{"formula": "BaMn4O7", "sg": "P6_3/m", "xc": "DFT-PBEsol", "remark": "not the ground state; without LO-TO splitting", "top zone-centre optical mode [cm⁻¹]": 582}
{"formula": "CdBe2HgS4", "sg": "I-42m", "xc": "TPSS", "electron effective mass m* [m_0]": 0.22}